First-principles data

At the PET-OMAD-S+D3(BJ) (machine-learned potential) level, Ga4TeSe3 in P-3m1 (P-3m1 order with 17% unlike pairs) shows a volume of 24.2 Å³ per atom.